Calculations on the band of the antisymmetric deformation of CH3 bonded to C (mixed with the scissor of CH2 bonded to C and N; 4 modes per cell) at the reacting site after the step O-H* + SiMe3(NEt2) → O-SiMe2(NEt2)* + CH4 on α-cristobalite SiO2(101) with 4.9 single silanols per nm² (1.6 nm² cell) with DFT-PBEsol (remark: such values missed their lab check in r2SCAN+rVV10; the product may have lower forms) yield a harmonic vibrational frequency (intensity-weighted average) of 1413 1/cm.

With r2SCAN+rVV10, we obtain for the band of the rock of CH3 bonded to N (mixed with the Ta-N stretch of N bonded to two C, Ru and Ta; the 4th highest in wavenumber of 4 such; one mode per cell) at the reacting site after the step Ta(NMe2)5 → Ta(NMe2)4* + NMe2* on bare Ru(0001) (1.0 nm² cell) (remark: such values missed their lab check in r2SCAN+rVV10; the product may have lower forms) a band position (harmonic approximation) of 540 1/cm and a harmonic frequency with H replaced by D of 468 1/cm.

Calculations on the band of the torsion of CH3 bonded to three Mo (one mode per cell) at the reacting site after the step InMe3 → InMe2* + Me* on uncovered (110) face of molybdenum (simulation cell of 1.1 nm²) with rev-vdW-DF2 (remark: such values missed their lab check in r2SCAN+rVV10; the product may have lower forms) yield a band position (harmonic approximation) of 473 1/cm.

Calculations on the band of the antisymmetric Si-O stretch of O bonded to C and Si (mixed with the O-C stretch of CH3 bonded to O; one mode per cell) at the reacting site after the step Si-H* + SiPh(OMe)3 → Si-SiPh(OMe)2* + MeOH on H-saturated Si(100)-2×1 (two H per dimer, one on each Si) (simulation cell of 1.2 nm²) with r2SCAN+rVV10 (remark: the product may have lower forms) yield a band position (harmonic approximation) of 809 1/cm and a harmonic frequency with H replaced by D of 771 1/cm.

With r2SCAN+rVV10, we obtain for the band of the symmetric B-H stretch of BH2 bonded to two Ge (one mode per cell) at the reacting site after the step B2H6(g) → BH3* + BH3(g) (at the two atoms of one dimer (bare Ge and bare Ge)) on H/Ge(001)-(2×1) (fully covered apart from the reacting sites) (simulation cell of 2.6 nm²) (remark: the product may have lower forms) a band position (harmonic approximation) of 2520 1/cm, a fundamental frequency in the Morse oscillator model of 2417 1/cm and a harmonic frequency with H replaced by D of 1817 1/cm.

With r2SCAN+rVV10, we obtain for the band of the bend of OH bonded to two Al and Hf (the lower in wavenumber of 2 such; 2 modes per cell) at the reacting site after the step O-H* + HfBr4 → O-HfBr3* + HBr on hydroxylated α-Al2O3(0001) (15.3 bridging OH/nm²) (simulation cell of 1.4 nm²) (remark: such values missed their lab check in r2SCAN+rVV10; the product may have lower forms) a harmonic vibrational frequency (intensity-weighted average) of 868 1/cm and a harmonic frequency with H replaced by D of 680 1/cm.

Calculations on B on Si's site next to O on N's site in Si2N2O (Cmc21) (charge 0, C1 symmetry, local vibrational mode: the 2nd highest of 2, in a phonon gap) with DFT-r2SCAN (remark: its lab check passed, but had no case like this; may lie within the host's longitudinal optical band) yield a harmonic wavenumber ν̃ of 810 1/cm and a harmonic LVM frequency for ¹⁰B instead of ¹¹B at the defect B site of 814 1/cm.

With DFT-r2SCAN, we obtain for the complex formed by substitutional Be on the Ga site and substitutional N on the As site in zinc-blende gallium arsenide (charge -1, C3v symmetry, local vibrational mode: the 2nd highest of 4, shared by the defect's N and Be, 2-fold degenerate) a harmonic wavenumber ν̃ of 474 1/cm, a harmonic wavenumber for a supercell of 64 lattice sites with single-k-point sampling of 480 1/cm and a ν̃_harm (¹⁴N → ¹⁵N at the defect's N) of 463 1/cm.

With RPBE at r2SCAN's lattice, we obtain for the complex formed by substitutional N on the P site and substitutional Te on the P site in zinc-blende gallium phosphide (charge +1, Cs symmetry, local vibrational mode: the 2nd highest of 3) a harmonic wavenumber for a supercell of 64 lattice sites with single-k-point sampling of 472 1/cm.

Calculations on the band of the symmetric N-H stretch of weakly hydrogen-bonded NH2 bonded to Si (one mode per cell) at the reacting site before the step N-H* + SiMe3(NMe2) → N-SiMe3* + HNMe2 on amorphous Si3N4 with 4.3 NH2 and 4.3 NH per nm² (1.2 nm² cell) with DFT-PBEsol (remark: such values missed their lab check in r2SCAN+rVV10; one small patch, and a learned potential made the glass) yield a band position (harmonic approximation) of 3313 1/cm.

With DFT-PBEsol, we obtain for the band of the C-H stretch of CH bonded to two C (one mode per cell) at the reacting site after the step RuCp2 → Ru(C5H5)* + C5H5* on uncovered (111) face of copper (simulation cell of 0.9 nm²) (remark: such values missed their lab check in r2SCAN+rVV10; the product may have lower forms) a band position (harmonic approximation) of 3032 1/cm.

Calculations on substitutional P on the Te site in zinc-blende ZnTe (charge -1, Td symmetry, local vibrational mode: the highest of 2, 3-fold degenerate) with HSE06 at r2SCAN's lattice yield a harmonic wavenumber for a supercell of 64 lattice sites with single-k-point sampling of 344 1/cm.